According to PBE, a (11-20)-oriented Si2CGe surface (P3m1) (slab thickness = 5.1 Å) (remark: doubtful: it includes the strain energy of another functional's geometry) has a surface energy per unit area of 0.5 J/m².